Calculated properties

r2SCAN gives a Zn atom (bonded to 4 O at 1.91 to 2.03 Å) in underdense amorphous InGaZnO4 of density 5.53 g/cm³ (defect-free, melt-quenched sample 8) (remark: such values missed their lab check; a learned potential made the glass) a ⁶⁷Zn quadrupole coupling constant (C_Q) of -16.6 MHz and an EFG asymmetry parameter η of 0.83.